According to r2SCAN+rVV10 and r2SCAN, AgAlP2S6 [C2] (remark: signs depend on the cell's orientation) has a piezoelectric stress coefficient e14 of -0.01 C m⁻², a piezoelectric stress coefficient e16 of 0.04 C m⁻², a piezoelectric stress coefficient e21 of 0.03 C m⁻², a piezoelectric stress coefficient e22 of -0.04 C m⁻², a piezoelectric stress coefficient e23 of 0.00 C m⁻² and a piezoelectric stress coefficient e25 of 0.00 C m⁻².

At the DFT-r2SCAN level, wurtzite-derived Mg2PN3 (remark: signs depend on the cell's orientation) shows a piezoelectric stress coefficient e15 of 0.26 C m⁻², a piezoelectric stress coefficient e24 of 0.06 C m⁻², a piezoelectric stress coefficient e31 of 0.82 C m⁻², a piezoelectric stress coefficient e32 of 0.84 C m⁻² and a piezoelectric stress coefficient e33 of -2.60 C m⁻².

According to r2SCAN+U and HSE06, triclinic ZnSc2VO6 [P1] (remark: signs depend on the cell's orientation) has a piezoelectric stress coefficient e11 of -0.28 C m⁻², a piezoelectric stress coefficient e12 of -1.20 C m⁻², a piezoelectric stress coefficient e13 of -0.72 C m⁻², a piezoelectric stress coefficient e14 of 0.43 C m⁻², a piezoelectric stress coefficient e15 of -0.77 C m⁻² and a piezoelectric stress coefficient e16 of -0.23 C m⁻².

At the r2SCAN+rVV10 and r2SCAN level, tetragonal CdZnTe2 [I-42d] (remark: signs depend on the cell's orientation) shows a piezoelectric stress coefficient e14 of 0.04 C m⁻² and a piezoelectric stress coefficient e36 of 0.03 C m⁻².

At the DFT-r2SCAN level, CdSiAsP [Cc] (remark: signs depend on the cell's orientation) shows a piezoelectric stress coefficient e31 of 0.08 C m⁻², a piezoelectric stress coefficient e32 of -0.06 C m⁻², a piezoelectric stress coefficient e33 of 0.00 C m⁻² and a piezoelectric stress coefficient e35 of 0.00 C m⁻².

According to DFT-r2SCAN, triclinic Hf7TiO16 [P1] (remark: signs depend on the cell's orientation) has a piezoelectric stress coefficient e31 of 0.25 C m⁻², a piezoelectric stress coefficient e32 of -0.05 C m⁻², a piezoelectric stress coefficient e33 of 0.07 C m⁻², a piezoelectric stress coefficient e34 of 0.77 C m⁻², a piezoelectric stress coefficient e35 of -0.22 C m⁻² and a piezoelectric stress coefficient e36 of -0.09 C m⁻².

According to DFT-r2SCAN, monoclinic SrB2Se4 [Cc] (remark: signs depend on the cell's orientation) has a piezoelectric stress coefficient e11 of -0.16 C m⁻², a piezoelectric stress coefficient e12 of -0.24 C m⁻², a piezoelectric stress coefficient e13 of -0.41 C m⁻², a piezoelectric stress coefficient e15 of 0.32 C m⁻², a piezoelectric stress coefficient e24 of -0.02 C m⁻² and a piezoelectric stress coefficient e26 of -0.41 C m⁻².

According to DFT-r2SCAN, monoclinic Ga2SeS2 [Cc] (remark: signs depend on the cell's orientation) has a piezoelectric stress coefficient e11 of 0.19 C m⁻², a piezoelectric stress coefficient e12 of 0.10 C m⁻², a piezoelectric stress coefficient e13 of -0.10 C m⁻², a piezoelectric stress coefficient e15 of 0.08 C m⁻², a piezoelectric stress coefficient e24 of 0.12 C m⁻² and a piezoelectric stress coefficient e26 of 0.03 C m⁻².

At the r2SCAN+rVV10 and r2SCAN level, triclinic GaPTeSe3 [P1] (remark: signs depend on the cell's orientation) shows a piezoelectric stress coefficient e11 of 0.10 C m⁻², a piezoelectric stress coefficient e12 of -0.05 C m⁻², a piezoelectric stress coefficient e13 of -0.02 C m⁻², a piezoelectric stress coefficient e14 of 0.13 C m⁻², a piezoelectric stress coefficient e15 of 0.12 C m⁻² and a piezoelectric stress coefficient e16 of 0.00 C m⁻².

At the r2SCAN+rVV10 and r2SCAN level, monoclinic NbOI2 (niobium oxide diiodide) [C2] (remark: signs depend on the cell's orientation) shows a piezoelectric stress coefficient e14 of -0.02 C m⁻², a piezoelectric stress coefficient e16 of 0.02 C m⁻², a piezoelectric stress coefficient e21 of -0.03 C m⁻², a piezoelectric stress coefficient e22 of 5.31 C m⁻², a piezoelectric stress coefficient e23 of -0.10 C m⁻² and a piezoelectric stress coefficient e25 of 0.02 C m⁻².

According to PBEsol+U, monoclinic MgNiP2O7 [C2] (remark: signs depend on the cell's orientation) has a piezoelectric stress coefficient e34 of 0.29 C m⁻² and a piezoelectric stress coefficient e36 of 0.16 C m⁻².

At the r2SCAN+rVV10 and r2SCAN level, hexagonal Ca3As2P [P-62m] (remark: signs depend on the cell's orientation) shows a piezoelectric stress coefficient e11 of -0.02 C m⁻².